K3SbSeS3 [No. 161] | r2SCAN+rVV10 | me* (∥ ab) 1.1 mₑ | electron effective mass me* along the c direction 1.1 mₑ
CaMn2Bi2 [P-3m1] | r2SCAN+rVV10 | me* (∥ ab) 0.75 mₑ | electron effective mass me* along the c direction 2.1 mₑ
KBe2GaF8 [No. 12] | DFT-r2SCAN | electron effective mass along b 0.67 mₑ | effective mass of electrons normal to the (100) plane 0.74 mₑ | electron effective mass me* along the c direction 0.91 mₑ
KPb2(CO3)2F [No. 194] | r2SCAN+rVV10 | me* (∥ ab) 0.76 mₑ | electron effective mass me* along the c direction 0.40 mₑ
V2O3 [P-1] | r2SCAN+U | electron effective mass along a direction 14° from [011] 3.2 mₑ | electron effective mass along a direction 23° from [101] 9.7 mₑ | electron effective mass along a direction 12° from [110] 32 mₑ
Bi3OsO7 [P21] | DFT-r2SCAN | effective electron mass at 13° to the c direction 0.87 mₑ | electron effective mass along b 0.89 mₑ | electron mass in a direction 13° away from the perpendicular to the b–c plane 2.1 mₑ
Na2RaSnS4 [No. 121] | r2SCAN+rVV10 | me* (∥ ab) 0.37 mₑ | electron effective mass me* along the c direction 0.38 mₑ
CsKNa2I4 [P2/m] | r2SCAN+rVV10 | effective electron mass at 6° to the ab-plane normal 0.32 mₑ | conduction-band effective mass normal to that direction 0.34 mₑ
LiGdSe2 [No. 141] | DFT-r2SCAN | me* (∥ ab) 0.83 mₑ | electron effective mass me* along the c direction 0.63 mₑ
C7H5N3O [No. 14] | r2SCAN+rVV10 | electron effective mass me* along the c direction 1.9 mₑ | effective mass of electrons normal to the (100) plane 2.4 mₑ | electron effective mass along b 2.8 mₑ
CaYV2O6 [No. 4] | r2SCAN+U | electron effective mass along b 2.6 mₑ | effective electron mass in the a direction 3.0 mₑ
farringtonite Mg3(PO4)2 [No. 14] | DFT-r2SCAN | effective electron mass at 16° to the c direction 0.51 mₑ | electron effective mass along b 0.51 mₑ | electron mass in a direction 16° away from the perpendicular to the b–c plane 0.52 mₑ
Fr3H2Br [No. 164] | r2SCAN+rVV10 | me* (∥ ab) 0.44 mₑ | electron effective mass me* along the c direction 0.45 mₑ
TbCrTeO6 [No. 163] | r2SCAN+U | me* (∥ ab) 0.88 mₑ | electron effective mass me* along the c direction 1.1 mₑ
Na3TaSe3S [No. 160] | r2SCAN+rVV10 | me* (∥ ab) 2.8 mₑ | electron effective mass me* along the c direction 2.7 mₑ
ScAm(BO3)2 [No. 148] | DFT-r2SCAN | me* (∥ ab) 8.7 mₑ | electron effective mass me* along the c direction 12 mₑ
KNaNbCl6 [No. 163] | r2SCAN+rVV10 | me* (∥ ab) 5.3 mₑ | electron effective mass me* along the c direction 8.4 mₑ
Cs2NaCl3 [Cmcm] | r2SCAN+rVV10 | electron effective mass me* along the c direction 0.41 mₑ | effective electron mass in the a direction 0.46 mₑ | electron effective mass along b 0.48 mₑ
Sr4PS2Cl [No. 139] | r2SCAN+rVV10 | me* (∥ ab) 0.37 mₑ | electron effective mass me* along the c direction 0.53 mₑ
Zr2Pd2InBi [No. 122] | DFT-r2SCAN | me* (∥ ab) 0.60 mₑ | electron effective mass me* along the c direction 0.61 mₑ
Ba2YFe3O8 [No. 123] | r2SCAN+U | me* (∥ ab) 2.3 mₑ | electron effective mass me* along the c direction 25 mₑ
MgCoTeO6 [No. 149] | r2SCAN+U | me* (∥ ab) 3.6 mₑ | electron effective mass me* along the c direction 11 mₑ
C10H11NO2 [No. 4] | r2SCAN+rVV10 | electron effective mass along b 4.0 mₑ | effective electron mass in the a direction 7.2 mₑ | out-of-plane (⊥ ab) electron effective mass m* 29 mₑ
CsRbFe2Cl8 [No. 12] | r2SCAN+U+rVV10 | effective electron mass in the a direction 30 mₑ | electron effective mass me* along the c direction 48 mₑ